Relaxed structures from a DFT study of these cases:
- C on O's site with added H near the interface of amorphous HfO2 on amorphous InGaZn4O7
- C on O's site near the interface of amorphous HfO2 on amorphous InGaZn4O7

They can include metastable forms and reference structures, such as a clean host or a free molecule. Learned potentials proposed many of the starting structures, and made any amorphous part.

A periodic cell (CGa11Hf40In11O156Zn44, charge +4), relaxed in r2SCAN:
263
Lattice="11 0 0 0 11 0 0 0 26.5684" pbc="T T T"
O 5.01 2.636 0.007
O 4.361 8.6 0.166
O -0.001 7.083 0.537
O 2.968 6.453 0.675
In 1.637 2.449 0.88
O 9.803 9.442 0.928
O 6.743 8.88 0.969
Zn 7.364 7.062 1.095
Zn 0.257 10.731 1.07
O 6.208 5.494 1.356
Zn 5.989 1.805 1.526
O 1.346 4.407 1.498
Zn 2.857 8.323 1.479
In 8.019 10.428 1.525
O 5.276 10.988 1.484
O 1.88 9.903 1.768
Zn 4.466 6.038 1.969
Zn 3.443 0.018 2.108
O 0.035 1.507 2.064
O 7.915 1.372 2.2
Zn 10.38 7.935 2.189
O 2.809 1.826 2.498
O 9.031 3.989 2.571
Zn 5.519 9.169 2.577
Ga 9.418 2.22 2.717
Zn 7.078 4.391 2.675
O 8.608 7.137 2.739
O 5.732 3.082 2.974
O 4.229 7.757 2.974
Zn 1.655 5.101 3.233
O 7.187 9.902 3.533
O 3.621 5.314 3.61
O 0.353 6.548 3.601
Zn 1.136 1.769 3.735
In 3.876 3.129 3.829
In 9.362 5.545 3.896
O 4.275 10.455 3.925
O 10.373 9.094 4.033
Zn 8.285 8.502 4.174
Zn 6.049 0.157 4.544
O 9.997 1.707 4.503
O 1.838 3.444 4.465
O 7.358 4.952 4.617
Ga 3.694 6.949 4.669
Zn 10.323 10.841 4.716
Ga 0.537 7.896 4.884
O 2.349 8.376 5.04
Ga 2.983 10.116 5.122
O 1.515 0.342 5.153
O 5.134 1.872 5.19
Zn 6.443 3.357 5.284
O 10.197 4.844 5.685
Zn 6.709 6.252 5.937
O 5.056 7.319 5.923
O 8.317 7.581 5.853
Zn 9.627 2.976 6.004
Zn 1.216 4.516 5.992
O 2.572 5.923 6.125
O 6.82 10.573 6.338
O 0.225 7.521 6.636
O 5.354 4.341 6.701
O 9.856 10.417 6.719
Ga 1.121 1.215 6.787
O 7.875 2.561 6.758
Zn 5.511 9.044 6.793
O 3.901 10.224 6.785
Zn 4.471 1.322 6.851
O 0.421 2.888 6.968
In 9.596 6.294 7.178
Zn 4.095 5.553 7.341
Zn 2.055 7.471 7.34
Zn 8.382 8.99 7.287
Ga 7.258 0.934 7.475
C 10.709 10.965 7.513
O 2.726 1.302 7.747
O 7.593 5.693 7.719
In 6.712 3.861 8.241
O 5.748 1.804 8.293
O 6.699 8.566 8.292
O 1.867 9.062 8.532
Ga 3.03 10.479 8.52
O 10.271 5.035 8.731
O 3.381 6.723 8.728
O 9.332 7.825 8.74
O 10.697 10.722 8.747
Zn 0.319 3.454 8.874
O 8.035 0.251 8.995
O 2.13 4.094 9.197
Zn 3.049 2.472 9.34
In 7.002 6.753 9.444
In 0.011 8.722 9.489
O 4.513 10.029 9.568
O 5.661 5.062 9.767
Zn 4.194 8.106 9.799
O 10.776 1.984 10.129
O 7.7 3.117 10.116
In 6.889 9.763 10.074
O 2.49 0.556 10.165
Zn 8.859 1.519 10.191
Zn 6.127 1.95 10.254
Ga 10.134 5.895 10.312
In 2.435 5.77 10.406
O 0.633 6.978 10.589
Ga 0.806 0.592 10.811
O 4.287 2.501 10.827
O 5.898 7.957 10.817
O 8.392 6.165 10.921
O 6.37 0.395 11.309
Zn 5.069 4.273 11.337
O 0.373 9.856 11.32
In 4.205 0.185 11.39
O 8.428 9.142 11.398
Zn 8.293 4.303 11.553
O 10.412 4.551 11.616
O 3.368 7.49 11.58
Zn 10.615 2.732 12.064
O 2.34 4.617 12.195
Zn 1.705 8.41 12.171
O 9.098 1.419 12.339
Zn 9.447 10.426 12.27
Zn 2.731 2.631 12.42
Zn 8.162 7.53 12.447
O 1.04 1.462 12.543
Ga 4.983 7.935 12.604
O 4.873 9.777 12.776
Zn 0.501 5.392 13.032
O 3.882 1.168 13.221
O 4.988 4.157 13.228
Zn 6.536 10.859 13.207
O 6.466 7.024 13.322
O 8.129 4.049 13.443
O 1.201 7.103 13.559
O 9.381 6.653 13.765
Zn 0.884 10.86 13.817
Zn 3.277 4.939 13.921
Zn 6.48 5.128 13.905
O 2.26 9.496 13.857
O 6.605 1.692 14.009
Ga 8.354 2.258 13.959
O 10.141 9.926 14.009
O 2.709 3.046 14.433
Zn 10.566 8.012 14.37
O 7.234 9.541 14.376
O 10.854 4.127 14.453
Zn 3.927 10.402 14.465
O 4.468 7.963 14.576
Hf 4.799 2.313 14.707
Hf 2.484 7.783 15.146
Hf 0.97 2.614 15.247
Hf 9.204 5.219 15.215
O 9.591 1.669 15.253
O 1.244 0.636 15.539
O 2.788 5.813 15.531
Hf 6.483 7.845 15.483
O 7.212 5.901 15.557
Hf 8.782 10.217 15.575
O 4.658 0.674 15.903
O 4.899 3.851 16.03
O 0.63 8.151 16.035
O 8.082 3.734 16.117
O 8.497 8.303 16.185
O 7.539 0.537 16.484
O 2.955 8.994 16.773
O 1.676 3.346 16.889
O 9.837 6.01 16.884
O 5.848 9.151 16.943
O 5.315 6.615 16.971
O 10.219 10.03 16.971
Hf 1.303 10.263 17.116
Hf 8.685 2.137 17.244
Hf 3.23 4.78 17.271
Hf 6.523 4.766 17.324
Hf 5.77 0.107 17.605
Hf 10.216 7.889 17.56
O 10.154 3.563 18.032
Hf 4.402 7.995 18.101
O 1.808 0.792 18.206
O 7.176 2.935 18.3
O 10.061 1.119 18.402
O 2.912 6.443 18.375
O 4.815 4.386 18.492
O 7.648 5.863 18.64
Hf 0.755 2.386 18.676
O 0.724 9.057 18.692
O 4.553 9.977 18.866
O 7.36 0.287 18.961
O 8.866 8.604 18.961
O 0.059 6.548 19.12
O 5.05 1.564 19.17
O 2.234 3.956 19.205
Hf 9.463 5.099 19.219
Hf 9.188 10.612 19.586
O 5.522 7.492 19.766
Hf 4.15 3.345 20.106
Hf 1.651 5.711 20.211
Hf 7.099 2.021 20.287
Hf 7.586 7.695 20.262
O 8.555 3.629 20.396
Hf 4.317 0.065 20.532
O 0.501 2.095 20.622
Hf 1.125 8.99 20.616
O 2.354 10.529 20.679
O 10.813 4.691 20.827
O 2.571 7.558 20.837
O 8.831 1.128 20.861
O 8.836 6.384 20.968
O 10.696 10.376 21.016
O 3.314 1.817 21.143
O 5.851 3.458 21.126
O 8.16 9.534 21.211
O 3.476 4.995 21.262
O 6.076 0.586 21.457
Hf 9.821 2.74 21.683
Hf 4.632 7.34 21.671
O 4.683 9.445 21.78
Hf 1.585 0.96 21.959
O 10.91 7.912 22.036
O 6.643 7.94 22.149
O 1.322 5.822 22.387
Hf 10.089 5.914 22.537
Hf 6.54 10.004 22.647
O 7.834 2.558 22.717
O 5.681 5.862 22.667
O 1.435 9.685 22.933
Hf 9.882 9.853 22.897
O 1.64 3.054 22.958
Hf 6.469 4.06 23.027
O 10.804 1.125 23.06
Hf 2.837 4.535 23.191
O 10.224 3.936 23.294
O 3.571 7.348 23.389
Hf 1.525 7.636 23.44
O 8.193 5.457 23.489
O 8.235 10.869 23.5
O 2.604 0.85 23.734
O 4.557 3.455 23.687
O 8.828 8.229 23.753
Hf 7.058 7.087 24.107
O 5.674 0.642 24.325
O 10.935 6.718 24.474
O 6.018 8.9 24.478
Hf 0.372 2.504 24.613
Hf 7.717 1.444 24.664
O 2.429 5.678 24.844
O 10.72 9.702 24.783
Hf 1.823 10.424 24.935
Hf 4.074 1.856 24.959
O 7.095 3.516 25.016
Zn 9.019 4.163 24.99
O 9.462 2.085 25.235
O 5.585 6.117 25.297
O 2.122 8.434 25.251
O 2.316 2.944 25.533
Hf 3.889 7.162 25.476
Hf 9.862 8.068 25.652
O 10.87 4.15 25.801
O 3.598 0.025 25.895
O 8.191 6.988 25.904
O 0.848 0.856 26.058
Hf 5.533 10.158 26.089
O 7.336 0.233 26.251
Zn 5.86 4.389 26.289
Hf 1.105 5.581 26.441

A periodic cell (CGa11Hf40In11O156Zn44, charge +6), relaxed in r2SCAN:
263
Lattice="11 0 0 0 11 0 0 0 26.5684" pbc="T T T"
O 6.921 0.616 0
O 4.263 8.551 0.201
O 10.839 7.123 0.608
In 1.971 2.52 0.659
O 2.764 6.478 0.806
O 9.658 9.58 0.81
O 6.716 8.928 0.874
Zn 0.127 10.895 0.985
Zn 7.362 7.044 1.121
Zn 5.504 1.66 1.184
O 1.263 4.358 1.314
O 6.2 5.462 1.347
Zn 2.681 8.388 1.435
In 7.87 10.493 1.581
O 1.687 9.938 1.746
O 4.941 10.836 1.652
O 0.219 1.686 1.861
Zn 4.504 6.074 1.914
Zn 10.201 8.165 2.147
Zn 5.442 9.009 2.438
Zn 3.162 10.968 2.409
O 2.859 1.966 2.485
O 5.739 2.927 2.546
O 9.045 3.926 2.624
Zn 7.091 4.233 2.613
Zn 1.846 5.576 2.605
Ga 9.692 2.255 2.743
O 8.551 7.167 2.746
O 8.682 0.753 2.933
O 4.136 7.722 2.923
O 3.584 5.205 3.516
Zn 1.244 1.922 3.572
O 6.831 9.777 3.587
In 4.084 3.121 3.793
O 0.483 6.251 3.829
O 10.406 9.035 3.919
In 9.306 5.57 3.978
Zn 8.09 8.482 4.265
Zn 9.755 10.869 4.425
O 3.654 10.959 4.366
Zn 5.716 0.117 4.478
O 10.531 1.74 4.502
O 7.333 4.876 4.532
Ga 3.806 6.872 4.648
Ga 0.507 7.87 4.825
O 2.337 8.252 4.824
O 5.367 2.042 5.06
O 2.178 2.953 5.082
Zn 6.76 3.312 5.429
Zn 1.284 4.867 5.394
Ga 2.859 9.857 5.496
O 5.323 7.377 5.602
O 10.35 4.651 5.69
O 8.607 7.208 5.664
O 8.672 10.239 5.908
O 2.797 5.883 6.044
Zn 6.733 6.091 6.008
Zn 9.863 2.773 6.075
O 1.151 10.667 6.385
Ga 1.761 1.784 6.46
O 6.026 10.848 6.491
O 8.032 2.318 6.639
O 0.425 7.49 6.633
O 5.502 4.467 6.762
Zn 5.557 8.911 6.781
Ga 7.743 0.466 6.916
Zn 5.039 1.534 6.877
Zn 8.659 8.716 7.11
O 3.615 9.305 7.079
In 9.858 6.111 7.207
Zn 2.291 7.486 7.22
O 0.299 2.305 7.325
O 3.191 1.206 7.448
Zn 3.867 5.119 7.525
C 0.695 10.245 7.571
O 7.825 5.585 7.748
O 10.5 10.262 7.897
O 6.886 8.536 8.165
In 6.764 3.908 8.379
O 1.536 9.802 8.465
Ga 3.296 10.608 8.48
O 5.566 2.186 8.609
O 8.067 0.277 8.738
O 3.426 6.842 8.691
O 9.394 7.689 8.663
Zn 0.75 3.386 8.846
O 10.68 4.97 8.771
O 2.618 4.123 8.901
Zn 3.717 2.583 9.295
Zn 9.185 1.616 9.429
In 7.284 6.785 9.435
O 4.633 10.016 9.595
Zn 4.472 8.059 9.794
In 10.577 8.859 9.87
In 7.032 9.838 9.916
O 2.76 0.785 10.043
O 8.034 3.111 10.027
O 5.901 5.15 9.958
O 10.953 1.866 10.066
Ga 10.37 5.795 10.347
In 2.509 5.883 10.327
Zn 6.462 2.029 10.436
O 0.713 7.076 10.548
Ga 1.114 0.626 10.82
O 6.188 8.06 10.814
O 8.651 6.182 10.957
O 4.581 2.506 11.067
O 8.854 9.22 11.129
O 0.794 9.874 11.234
O 6.555 0.351 11.288
In 4.384 0.263 11.398
Zn 8.406 4.287 11.539
Zn 4.974 4.412 11.456
O 3.592 7.554 11.542
O 10.694 4.48 11.646
O 2.881 4.637 11.918
Zn 10.545 2.602 11.973
Zn 1.913 8.425 12.138
Zn 2.836 2.663 12.376
Zn 8.324 7.648 12.418
O 1.158 1.509 12.503
Zn 9.096 10.603 12.482
O 9.088 1.551 12.609
Ga 5.135 8.031 12.633
O 4.957 9.861 12.878
Zn 0.219 5.53 13.188
Zn 6.485 0.125 13.297
O 3.914 1.193 13.272
O 8.21 4.187 13.427
O 5.045 4.263 13.419
O 6.672 7.184 13.365
O 1.347 7.059 13.48
Zn 0.984 10.884 13.741
Zn 3.242 5.056 13.85
Zn 6.589 5.25 13.812
O 9.527 6.661 13.793
O 7.719 9.819 13.845
O 2.332 9.47 13.89
O 10.317 9.945 13.93
O 6.596 1.888 14.089
Ga 8.379 2.436 14.168
O 2.66 3.162 14.348
Zn 10.699 8.093 14.319
O 4.53 7.807 14.526
Zn 3.861 10.555 14.49
O 10.802 4.189 14.599
Hf 4.769 2.467 14.724
Hf 2.52 7.757 15.144
Hf 0.951 2.617 15.207
Hf 9.177 5.267 15.324
O 9.684 1.654 15.383
O 1.372 0.65 15.491
Hf 8.862 10.261 15.482
O 2.789 5.794 15.555
O 7.171 5.848 15.629
Hf 6.414 7.751 15.566
O 4.649 0.771 15.927
O 8.107 3.631 16.014
O 0.646 7.918 16.032
O 8.403 8.372 16.055
O 4.809 3.867 16.184
O 7.532 0.49 16.413
O 2.96 9.008 16.746
O 10.341 9.955 16.803
O 1.621 3.333 16.871
O 5.801 9.197 16.867
O 5.309 6.668 17.004
O 9.688 6.012 17.071
Hf 1.354 10.308 17.089
Hf 8.653 2.071 17.278
Hf 3.15 4.789 17.302
Hf 6.425 4.744 17.394
Hf 5.739 0.128 17.548
Hf 10.238 7.924 17.567
O 10.054 3.53 18.113
Hf 4.338 8.018 18.119
O 1.815 0.811 18.212
O 7.129 2.989 18.277
O 10.053 1.018 18.36
O 2.883 6.493 18.396
Hf 0.704 2.384 18.64
O 4.738 4.464 18.589
O 0.725 9.063 18.648
O 7.529 5.889 18.721
O 4.537 10.002 18.84
O 7.361 0.408 18.884
O 8.813 8.649 18.945
O 5.005 1.596 19.19
O 2.137 3.97 19.2
Hf 9.382 5.142 19.228
O 0.016 6.611 19.203
Hf 9.111 10.647 19.629
O 5.435 7.537 19.807
Hf 4.039 3.346 20.142
Hf 7.002 2.058 20.262
Hf 1.555 5.664 20.3
Hf 7.508 7.707 20.253
O 8.44 3.658 20.436
Hf 4.231 0.071 20.507
O 0.369 2.049 20.559
Hf 1.022 8.92 20.587
O 2.282 10.44 20.651
O 10.712 4.689 20.846
O 8.729 1.16 20.892
O 8.743 6.404 20.998
O 2.46 7.505 20.963
O 10.656 10.376 21.019
O 3.171 1.774 21.095
O 5.759 3.467 21.144
O 8.101 9.563 21.236
O 6.007 0.586 21.43
O 3.291 4.874 21.364
Hf 9.763 2.773 21.654
Hf 4.544 7.39 21.718
O 4.597 9.475 21.805
Hf 1.424 0.885 21.883
O 10.81 7.887 22.057
O 6.569 7.97 22.168
O 1.181 5.764 22.474
Hf 9.947 5.934 22.588
Hf 6.457 10.027 22.65
O 5.578 5.899 22.695
O 7.716 2.558 22.823
O 1.347 2.947 22.803
O 1.334 9.646 22.927
Hf 9.785 9.858 22.899
Hf 6.327 4.079 23.027
O 10.652 1.046 23.063
O 10.04 3.931 23.304
Hf 2.573 4.366 23.282
Hf 1.451 7.609 23.434
O 8.047 5.448 23.543
O 3.511 7.443 23.462
O 2.54 0.782 23.619
O 4.418 3.417 23.594
O 8.126 10.825 23.623
O 8.745 8.198 23.757
Hf 6.937 7.102 24.131
O 5.609 0.615 24.298
O 10.833 6.73 24.531
O 5.945 8.936 24.52
Hf 0.154 2.477 24.582
Hf 7.588 1.49 24.651
Hf 3.96 1.751 24.726
O 10.622 9.726 24.776
O 2.296 5.704 24.871
Hf 1.712 10.393 24.879
Zn 8.807 4.188 25.015
O 6.854 3.489 25.078
O 2.135 3.051 25.173
O 9.306 2.035 25.338
O 5.44 6.112 25.329
O 1.981 8.42 25.29
Hf 3.737 7.122 25.502
Hf 9.741 8.118 25.667
O 10.639 4.181 25.753
O 3.518 10.979 25.814
O 8.088 6.995 25.905
O 0.858 0.925 25.957
Hf 5.386 10.115 26.116
Zn 5.624 4.355 26.331
Hf 0.841 5.614 26.333
O 4.4 2.71 26.502

A periodic cell (CGa11Hf40In11O156Zn44, charge +6), relaxed in r2SCAN:
263
Lattice="11 0 0 0 11 0 0 0 26.5684" pbc="T T T"
O 4.326 8.545 0.191
O 10.92 7.109 0.596
In 1.596 2.45 0.818
O 2.825 6.429 0.82
O 9.7 9.51 0.864
O 6.73 8.886 0.973
Zn 0.208 10.727 0.991
Zn 7.364 7.053 1.095
O 6.261 5.463 1.336
Zn 5.889 1.76 1.43
O 1.167 4.376 1.397
Zn 2.839 8.354 1.506
In 7.936 10.47 1.555
O 5.173 10.933 1.561
O 1.821 9.919 1.76
O 10.96 1.49 1.962
Zn 4.546 5.974 1.956
Zn 10.229 8.076 2.145
Zn 3.36 0.015 2.207
O 7.82 1.372 2.321
O 2.651 1.861 2.557
O 9.011 3.966 2.626
Zn 1.812 5.608 2.628
Zn 5.511 9.104 2.582
Ga 9.387 2.195 2.678
O 5.52 3.169 2.692
Zn 7.057 4.269 2.67
O 8.598 7.12 2.748
O 4.276 7.664 2.934
O 3.492 5.224 3.566
O 7.111 9.864 3.605
Zn 1.019 1.543 3.657
In 3.817 3.102 3.815
O 0.424 6.222 3.865
In 9.32 5.538 3.958
O 10.366 9.013 3.988
O 4.131 10.477 4.034
Zn 8.229 8.461 4.209
Zn 5.917 0.184 4.452
O 10.066 1.654 4.457
O 7.371 4.861 4.63
Ga 3.782 6.876 4.653
O 2.311 8.211 4.71
Ga 0.504 7.828 4.843
Zn 10.216 10.729 4.94
O 1.402 0.112 5.138
O 5.146 1.994 5.074
O 1.893 2.946 5.14
Ga 2.869 9.899 5.157
Zn 6.411 3.395 5.354
Zn 1.252 4.853 5.45
O 10.296 4.606 5.749
O 8.544 7.279 5.72
O 5.242 7.401 5.695
Zn 9.415 2.911 5.775
Zn 6.707 6.16 6.009
O 2.736 5.921 6.081
Ga 1.736 1.533 6.305
O 8.993 10.405 6.388
O 6.112 10.847 6.472
O 0.379 7.482 6.64
O 7.821 2.409 6.699
O 5.418 4.533 6.748
Zn 5.414 8.983 6.806
Zn 5.002 1.437 6.899
O 3.403 9.419 6.945
Ga 7.736 0.548 7.08
In 9.803 6.144 7.214
Zn 2.251 7.583 7.183
Zn 8.53 8.707 7.166
O 0.255 1.228 7.51
O 3.126 1.276 7.451
Zn 3.836 5.235 7.572
O 7.768 5.634 7.75
O 1.196 10.235 8.074
C 0.244 0.092 8.157
O 6.788 8.582 8.197
In 6.745 3.902 8.299
Ga 3.07 10.648 8.411
O 5.419 2.268 8.571
O 3.308 6.898 8.719
O 9.365 7.719 8.703
O 10.525 4.912 8.756
O 7.729 0.508 8.935
O 10.274 10.821 8.929
O 2.486 4.185 8.987
Zn 3.58 2.606 9.243
Zn 0.694 3.515 9.28
In 7.144 6.789 9.426
O 4.416 10.039 9.527
Zn 9.105 1.626 9.712
O 5.732 5.179 9.819
Zn 4.35 8.114 9.807
O 2.595 0.816 10.024
In 10.498 8.854 9.998
In 6.964 9.825 9.987
O 7.889 3.153 10.053
Zn 6.38 1.897 10.241
O 10.922 2.022 10.227
Ga 10.225 5.842 10.3
In 2.473 5.918 10.422
O 0.611 7.053 10.554
O 6.065 8.072 10.808
Ga 1.021 0.676 10.946
O 8.508 6.196 10.932
O 4.379 2.566 11.044
O 8.757 9.217 11.198
O 6.385 0.355 11.306
O 0.832 9.874 11.251
In 4.237 0.271 11.367
Zn 5.147 4.329 11.377
Zn 8.374 4.283 11.556
O 10.517 4.497 11.582
O 3.528 7.523 11.573
O 2.342 4.69 12.106
Zn 10.518 2.682 12.209
Zn 1.919 8.488 12.216
Zn 2.808 2.723 12.398
Zn 8.296 7.599 12.444
Zn 9.001 10.604 12.549
O 1.097 1.524 12.632
O 9.013 1.55 12.583
Ga 5.088 8.024 12.649
O 4.849 9.848 12.831
Zn 0.47 5.439 13.036
Zn 6.372 0.126 13.293
O 3.883 1.189 13.262
O 4.968 4.314 13.282
O 8.151 4.17 13.436
O 6.624 7.171 13.355
O 1.324 7.11 13.513
O 9.505 6.652 13.75
Zn 6.524 5.227 13.84
Zn 0.915 10.867 13.833
Zn 3.226 5.059 13.872
O 2.305 9.5 13.949
O 7.619 9.848 13.892
O 10.26 9.911 13.932
O 6.543 1.901 14.069
Ga 8.321 2.419 14.205
Zn 10.681 8.044 14.32
O 2.687 3.144 14.395
O 10.828 4.127 14.441
O 4.513 7.837 14.542
Zn 3.845 10.56 14.501
Hf 4.732 2.438 14.744
Hf 0.957 2.604 15.222
Hf 9.211 5.243 15.221
Hf 2.514 7.777 15.183
O 9.694 1.638 15.356
O 1.359 0.649 15.546
Hf 8.843 10.249 15.499
O 2.779 5.81 15.564
O 7.205 5.843 15.594
Hf 6.43 7.755 15.552
O 4.642 0.774 15.938
O 8.135 3.604 15.991
O 0.647 7.987 16.044
O 8.402 8.358 16.046
O 4.854 3.907 16.109
O 7.535 0.524 16.387
O 2.96 9.013 16.799
O 5.818 9.209 16.848
O 10.307 9.965 16.836
O 1.642 3.347 16.872
O 9.739 5.998 16.96
O 5.349 6.673 16.991
Hf 1.34 10.304 17.14
Hf 8.702 2.062 17.292
Hf 3.189 4.788 17.29
Hf 6.495 4.742 17.363
Hf 5.782 0.144 17.555
Hf 10.233 7.896 17.552
O 10.113 3.522 18.078
Hf 4.391 8.024 18.12
O 1.875 0.814 18.23
O 7.187 2.997 18.27
O 10.137 1.028 18.365
O 2.924 6.482 18.386
O 4.797 4.441 18.531
Hf 0.763 2.386 18.657
O 7.598 5.876 18.671
O 0.686 9.085 18.693
O 7.449 0.424 18.847
O 8.818 8.635 18.907
O 4.614 9.995 18.853
O 0.057 6.576 19.122
O 5.069 1.588 19.165
O 2.211 3.974 19.191
Hf 9.437 5.122 19.201
Hf 9.191 10.614 19.607
O 5.495 7.517 19.79
Hf 4.125 3.349 20.108
Hf 1.625 5.7 20.241
Hf 7.082 2.049 20.275
Hf 7.564 7.71 20.253
O 8.523 3.651 20.403
Hf 4.306 0.075 20.51
O 0.477 2.099 20.6
Hf 1.104 8.963 20.617
O 2.347 10.49 20.654
O 10.787 4.71 20.821
O 8.817 1.14 20.85
O 2.542 7.536 20.891
O 8.819 6.404 20.957
O 10.709 10.385 21.029
O 3.28 1.8 21.114
O 5.826 3.472 21.117
O 8.166 9.544 21.204
O 3.418 4.952 21.292
O 6.084 0.571 21.405
Hf 9.805 2.751 21.657
Hf 4.61 7.37 21.699
O 4.645 9.467 21.798
Hf 1.544 0.927 21.914
O 10.881 7.896 22.047
O 6.623 7.971 22.158
O 1.283 5.799 22.426
Hf 10.043 5.917 22.532
O 7.79 2.548 22.712
O 5.659 5.882 22.675
Hf 6.491 10.03 22.668
O 1.579 3.016 22.917
O 1.444 9.641 22.923
Hf 9.842 9.852 22.888
O 10.766 1.092 23.038
Hf 6.435 4.065 23.01
Hf 2.776 4.482 23.209
O 10.177 3.924 23.275
O 3.558 7.349 23.438
Hf 1.508 7.622 23.439
O 8.158 5.458 23.482
O 8.202 10.847 23.535
O 4.524 3.435 23.646
O 2.568 0.813 23.688
O 8.812 8.204 23.748
Hf 7.012 7.085 24.106
O 5.644 0.591 24.248
O 10.913 6.696 24.528
O 6.004 8.9 24.506
Hf 0.315 2.459 24.572
Hf 7.662 1.45 24.655
O 10.701 9.691 24.761
Hf 4.038 1.81 24.873
O 2.398 5.641 24.887
Hf 1.805 10.39 24.906
O 7.052 3.512 25.003
Zn 8.957 4.145 24.953
O 9.418 2.033 25.224
O 5.526 6.101 25.311
O 2.071 8.396 25.277
O 2.267 2.917 25.457
Hf 3.819 7.107 25.512
Hf 9.807 8.084 25.64
O 10.78 4.122 25.75
O 8.148 6.994 25.894
O 3.583 10.981 25.854
O 0.836 0.838 26.014
Hf 5.478 10.123 26.099
O 7.181 0.345 26.326
Zn 5.817 4.355 26.29
Hf 0.938 5.598 26.333
O 4.938 2.601 26.48
